## amorphous AlF3, ligand transfer F* + SiHCl(CH3)2 → Cl* + SiHF(CH3)2, which hands Cl to a top Al atom (originally bonded to 5 F), 1.39 nm² cell
transition-state theory on ωB97M-V//r2SCAN+rVV10 results
remark: r2SCAN+rVV10 missed its lab check on barriers; a higher saddle may lie on the way; one site of one small amorphous model; the barrier may be largely the molecule's release from another site
log10 of the rate in s⁻¹ at which a free site reacts over the barrier with the gas at 1 Torr, 250 °C: -2.4
log10 of the rate in s⁻¹ at which a free site reacts over the barrier with the gas at 1 Torr, 350 °C: -1.9
log10 of the rate coefficient in s⁻¹ for crossing the activation barrier from the adsorbed state, 150 °C: -3.5
log10 of the rate coefficient in s⁻¹ for crossing the activation barrier from the adsorbed state, 250 °C: -0.5
log10 of the rate coefficient in s⁻¹ for crossing the activation barrier from the adsorbed state, 350 °C: 1.6

## elementary step N2* → 2N* on Ru(0001) with an O precoverage of 11.8 × 10¹⁴ atoms/cm², supercell area of 1.02 nm²
rev-vdW-DF2 results
remark: this method missed its lab check on clean surfaces' barriers
E_TS − E_IS, with the adsorbed reactant as initial state: 3.09 eV
transition-state energy relative to the separately adsorbed products: 2.33 eV
apparent activation barrier, referenced to the gas-phase reactant: 2.81 eV
ΔΔE_TS (covered − clean, each vs. gas phase): 2.12 eV

## N2(ads) → 2 N(ads) on W(110)
optB88-vdW//rev-vdW-DF2 results
remark: the same calculation in rev-vdW-DF2 missed its lab check
E_TS − E_IS, with the adsorbed reactant as initial state: 0.29 eV
apparent activation barrier, referenced to the gas-phase reactant: -1.26 eV

## one added water molecule (whole or as two hydroxyls) in amorphous In-Zn oxide (In:Zn = 2:1), at a site beside a void where it rests at charge 0 as two hydroxyls, with O bonded to Zn at 1.94 Å, In at 2.24 Å, and O bonded to Zn at 2.10 Å, In at 2.21 Å, In at 2.25 Å
HISS results
remark: a learned potential made the glass; not checked against measurements, and a related check on crystals missed; one site in one model; includes a lasting rearrangement of the glass
energy difference ΔE (two hydroxyls minus intact molecule): -1.55 eV

## 4H-silicon carbide (#186), V_Si–O_i, 4H polytype, charge +1, spin 1/2, on the hexagonal site of Si, about Cs symmetry, nucleus: O with 3 C at 1.65 to 1.66 Å, part of the defect, 2.6 Å from the atom with the most spin
HSE06 results
remark: a lower, rearranged state exists
isotropic hyperfine interaction with the oxygen-17 nucleus: -79.2 MHz
¹⁷O dipolar hyperfine coupling T (A∥ = a_iso + 2T): -3.77 MHz
quadrupolar coupling constant χ of oxygen-17: 14.8 MHz
quadrupolar asymmetry parameter η_Q: 0.00
net unpaired spin inside the atomic Voronoi polyhedron: 0.042 electrons
atomic s spin population ρ_s (PAW sphere): 0.008 electrons

## bare monoclinic HfO2(-111), Si atom (in H6NSi2; bonded to 3 H and N; one of 2 alike) of reacted trisilylamine (split into SiH3 (on O) and H6NSi2 (on Hf)), coverage 0.76 per nm²
PBEsol ΔSCF on r2SCAN+rVV10 geometries results
remark: not checked against measurements; other products may be lower
Si 2p3/2 core-electron binding energy shift (ΔCEBE) relative to Si attached to 3 H and N in an isolated SiH3(NSi2H6) molecule: -1.18 eV

## tetragonal (P42/nmc) Hf0.5Zr0.5O2 with Ga on 6.25% of the cation sites and F on 3.12% of the anion sites, stress-free, one quasi-random Hf15Zr15Ga2O62F2 cell
PBEsol results
remark: the same calculation in r2SCAN+rVV10 missed its lab check
relative energy (polar Pca2_1 phase = 0): 29.0 meV per formula unit

## OH-terminated a-WO3 (4.1 OH/nm²) as a model for tungsten native oxide, MoCl5 adsorbed on a full inhibitor layer of butylphosphonic acid (bound by BuPO3H2 + OH* → PC4H10O3* + H2O; 1.4 per nm²), 1.46 nm² supercell, gas pressure 10 Pa
transition-state theory on optB88-vdW//r2SCAN+rVV10 results
remark: not checked against measurements; one patch of a glass that a learned potential made; with estimated vibrations
log10 of the fractional coverage of physisorbed or chemisorbed intact molecules in equilibrium with the gas at 400 °C, not counting reactions: -6.6

## WCl2 + Br⁻ channel of DEA to gaseous WCl2Br
CCSD(T)//ωB97X-D3(BJ) results
remark: not checked against measurements; a ground state's spin is unsure
E_th (thermochemical, 0 K): 0.49 eV

## 2H-tungsten diselenide, O_Se center
HSE06 results
sole stable charge state: 0.00 e

## one manganese atom on an unsupported 1H-phase WS2 monolayer with one sulfur vacancy on the upper side, adsorbed state reached from the upper face, periodic substrate layer of 80 atoms
r2SCAN+rVV10 results
E_HOMO − E_vac (atom side): -5.47 eV
lowest unoccupied level relative to vacuum on the atom side: -4.08 eV

## oxygen vacancy near the a-HfO2/a-In3GaZn2O8 interface, 6.3 Å into the amorphous In3GaZn2O8 from interface 2, total charge 0, reaction: the O vacancy + H2 → 2 H on its cations
RPBE results
remark: one path at one site in one model; may include a change elsewhere in the stack; not checked against measurements
activation barrier in the forward direction: 0.72 eV
activation energy for the reverse reaction, E_a,r: 0.85 eV
reaction energy ΔE_r (E_FS − E_IS): -0.12 eV

## polar orthorhombic (Pca21) ZrO2 with Ge on 6.25% of the cation sites, (111) layer strained biaxially by +1%, random alloy modelled by a single Zr30Ge2O64 SQS, no domain walls, long axis as 1 and polarization direction as 3, fluorite taken as the nonpolar reference
r2SCAN+rVV10 results
remark: not checked against measurements
effective d33 of a film clamped by its substrate, along the film normal: -1.85 pm/V

## F_i in amorphous InGaZnO4 generated with a cooling rate of 3 K/ps, site occupied as fluoride at defect charge -1, In cations 2.15, 2.24 and 2.29 Å from F, electron chemical potential at the CBM, ½F2 reference state
HSE06 results
remark: a learned potential made the glass; not checked against measurements; one site in one model
formation energy in charge state -1: -3.08 eV

## quartz (silicon dioxide) (#154), Ir_Si center, spin state with total moment 1 μB for defect charge +2 and 0 μB for defect charge +1
DD-r2SCAN results
(2+/+) double donor level above the valence band: 1.34 eV
(2+/+) double donor level below the conduction band: 9.24 eV

## Ir (Fm-3m), Zn on Ir's site at the 1/2⟨110⟩ edge dislocation, Burgers vector 1/2⟨110⟩, line along ⟨112⟩, glide plane (111), one defect per 9.4 Å of line
PBEsol results
shortest interatomic distance to Zn at the core: 2.59 Å
Löwdin charge on Zn at the dislocation core: 1.01 e
lowest-energy site to core center distance: 3.4 Å
Voronoi excess volume of its most favourable core site before segregation: 8.3 %

## rutile (titania), Bi_Ti center, Δμ_i = 0 for all elements, relative to the elemental phases
r2SCAN with HSE06 band edges results
remark: not checked against measurements
formation energy for E_F in the middle of the band gap: 7.67 eV
preferred defect charge q with the electron chemical potential at mid-gap: 1 e

## VF4 + F⁻ channel of DEA to gaseous VF5
PBE0-D3(BJ)//ωB97X-D3(BJ) results
remark: not checked against measurements; a structure keeps a stray imaginary mode
E_th (thermochemical, 0 K): -0.70 eV

## gas-phase reaction GaCl3(py) → GaCl3 + pyridine, py: pyridine
ωB97M-V//PBE0-D3(BJ) results
remark: this method missed its lab check
bond dissociation energy at 298 K (as an enthalpy): 143.2 kJ mol⁻¹
reaction free energy at 298 K and 1 bar: 98 kJ mol⁻¹
reaction free energy at 500 K and 1 bar: 65 kJ mol⁻¹
reaction free energy at 700 K and 1 bar: 33 kJ mol⁻¹

## P21/c ZrO2 doped with 6.25% Si on cation sites, the dopants filling adjacent cation planes in turn perpendicular to the b axis of the polar phase, fully relaxed Zr30Si2O64 supercell
PBEsol results
remark: not checked against measurements
mean electronic dielectric constant: 5.19

## F-doped silicon oxide (SiOF) with 7 at.% F (amorphous Si36F8O68 model), reaction Si-O + NH3 → Si-NH2 + H-O of one molecule with one Si-O bond, at one 1.61 Å bond picked for a low transition state, with the attacked Si bonded to 1 F and 3 O, and the leaving O to 2 Si at an angle of 135° to the bond, at the transition state
r2SCAN+rVV10 results
remark: the glass is a bond-switching model
Bader charge on Si at the site of attack: 3.23 e
net Bader charge on the departing O: -1.53 e
AIM charge on the nitrogen atom from the reactant molecule: -1.56 e
atoms-in-molecules (AIM) net charge of the transferred hydrogen: 0.57 e

## non-crystalline In-Ga oxide of metal composition In:Ga = 1:1, O atom (neighbours Ga at 1.83 Å (which has 4 O), Ga at 1.87 Å (4 O), In at 2.09 Å (5 O)), melt-quench model no. 3, without defects
r2SCAN ΔSCF results
remark: not checked against measurements; a learned potential made the glass
O 1s BE shift vs. mean O BE of the defect-free film: 0.42 eV

## amorphous Al2O3 with 7.2 OH per nm², reaction C3H7O* + H2 → iPrOH + H* at a full inhibitor layer of isopropanol (bound by iPrOH + OH* → C3H7O* + H2O; 3.6 per nm²), 1.11 nm² cell, gas at 10 Pa
transition-state theory on r2SCAN+rVV10 results
remark: this method missed its lab check on layers' densities and losses; one patch of a glass that a learned potential made; the slab has a lower form
Arrhenius activation energy for reaction from the adsorbed state (250 °C): 1.62 eV
log10(A / s⁻¹) for the reaction from the adsorbed state at 250 °C: 11.7
log k (base 10, k in s⁻¹) for the surface reaction from the adsorbed state at 250 °C: -3.9
log10 of the backward rate constant (s⁻¹) at 250 °C: 13.0
Arrhenius-form activation energy for release of the gaseous product from the surface at 250 °C: 0.87 eV
base-10 logarithm of the Arrhenius A factor for release of the gaseous product from the surface, in s⁻¹, at 250 °C: 18.1

## gaseous OsBr, name: osmium monobromide
CCSD(T)//ωB97X-D3(BJ) results
remark: not checked against measurements
vertical detachment energy (VDE) of the anion: 2.41 eV